Calculated properties

[AM05] Sc2SeO (R-3m): density of states N(E) averaged over approximately EF ± 0.2 eV = 0.198 states/eV per atom, average Fermi velocity = 2.704 10⁵ m/s
[MS-PBEl] NbRh3Al2 (P4/mmm), on the lattice of NbRh3Ga2: density of states N(E) averaged over approximately EF ± 0.2 eV = 0.318 states/eV per atom